DFT results

K3NaSn3Se8 (P4/nbm) by r2SCAN+rVV10 (remark: without LO-TO splitting) => highest optical phonon frequency at Γ 267 cm⁻¹
La3VO8H3 (P21/m, monoclinic) by r2SCAN+U (remark: without LO-TO splitting) => highest optical phonon frequency at Γ 3764 cm⁻¹
NbSr2N3 (C2/c, monoclinic) by r2SCAN meta-GGA (remark: without LO-TO splitting) => highest optical phonon frequency at Γ 904 cm⁻¹
CsTi3O19P5 (Cm, monoclinic) by r2SCAN meta-GGA (remark: without LO-TO splitting) => highest optical phonon frequency at Γ 1246 cm⁻¹
SrGe2B2O8 (Pnma) by r2SCAN meta-GGA (remark: without LO-TO splitting) => highest optical phonon frequency at Γ 1116 cm⁻¹
PdZn2F6 (P-31m, trigonal) by r2SCAN meta-GGA (remark: without LO-TO splitting) => highest optical phonon frequency at Γ 480 cm⁻¹
In4NiLa (Cmcm, orthorhombic) by r2SCAN meta-GGA (remark: without LO-TO splitting) => highest optical phonon frequency at Γ 216 cm⁻¹
CuSr2BaF8 (P-1, triclinic) by r2SCAN meta-GGA (remark: without LO-TO splitting) => highest optical phonon frequency at Γ 492 cm⁻¹
K6SnBr8 (R-3) by r2SCAN+rVV10 (remark: without LO-TO splitting) => highest optical phonon frequency at Γ 140 cm⁻¹
CrCs2H4F10 (P21/c, monoclinic) by r2SCAN+U (remark: without LO-TO splitting) => highest optical phonon frequency at Γ 3351 cm⁻¹
CrY2SbO7 (Imma, orthorhombic) by r2SCAN+U (remark: without LO-TO splitting) => highest optical phonon frequency at Γ 794 cm⁻¹
Ca5As3 (P63/mcm, hexagonal) by r2SCAN+rVV10 (remark: without LO-TO splitting) => highest optical phonon frequency at Γ 272 cm⁻¹
SmBO3 (P-1) by r2SCAN meta-GGA (remark: without LO-TO splitting) => highest optical phonon frequency at Γ 1347 cm⁻¹
GaIn2F8 (C2/m, monoclinic) by r2SCAN meta-GGA (remark: has imaginary modes; without LO-TO splitting) => highest optical phonon frequency at Γ 564 cm⁻¹
LiFeSiO4 (Pc) by r2SCAN+U (remark: without LO-TO splitting) => highest optical phonon frequency at Γ 947 cm⁻¹
BaAl2S4 (P4/nbm) by r2SCAN+rVV10 (remark: without LO-TO splitting) => highest optical phonon frequency at Γ 523 cm⁻¹